First-principles data

With DFT-r2SCAN, we obtain for near-interface Hf_Ga in an a-Al2O3/a-InGa3Zn2O8 stack (0.2 Å from interface 1 in a-InGa3Zn2O8, coordinated by 4 O) (remark: one site in one model; shallow levels aren't counted) a stable charge across the gap of amorphous InGa3Zn2O8 of 1 e.